First-principles data

Within DFT-r2SCAN, the Ni-In-Pb-Bi compound Ni2InPb2Bi4 [Pmn21] is found to have a formation energy of 0.0 eV per atom.
Within r2SCAN+U, Ba3CdFe4S8O32 [P1] is found to have a formation energy of -1.9 eV per atom.
GdBaB3C3F [Cmce] was studied in DFT-r2SCAN, where its formation energy equals -1.1 eV per atom.
Ac2CdAs4 [P21] was studied in DFT-r2SCAN, where its formation energy equals -1.0 eV per atom.
Within DFT-r2SCAN, Mn8Si3Sb3 [Fmm2] is found to have a formation energy of -0.1 eV per atom.
ordered Fe2Ga0.5Al2.5 [Pmmm] was studied in DFT-r2SCAN, where its formation energy equals -0.1 eV per atom.
Within DFT-r2SCAN, Hf4AsN4Te [P-3m1] is found to have a formation energy of -1.6 eV per atom.
Within DFT-r2SCAN, Cr4BeB4 [C2/m] is found to have a formation energy of -0.4 eV per atom.
Within r2SCAN+U, nickel rhodium oxide (Ni7Rh2O10) [P-1] is found to have a formation energy of -1.1 eV per atom.
Within DFT-r2SCAN, tantalum tungsten carbide (Ta4WC4) [Pnma] is found to have a formation energy of -0.6 eV per atom.
yttrium germanide (YGe2) [Cmcm] was studied in DFT-r2SCAN, where its formation energy equals -0.7 eV per atom.
Ir2Cu3 [R-3m] was studied in DFT-r2SCAN, where its formation energy equals 0.1 eV per atom.
manganese scandium oxide (Mn3Sc2O6) [C2/m] was studied in DFT-HSE06, where its formation energy equals -2.7 eV per atom.
Nb6AlMgLiO11 [P21/m] was studied in DFT-r2SCAN, where its formation energy equals -2.6 eV per atom.
Within DFT-r2SCAN, barium zincate [Pnma] is found to have a formation energy of -2.2 eV per atom.
IrPt [Pmmn] was studied in revTPSS, where its formation energy equals 0.0 eV per atom.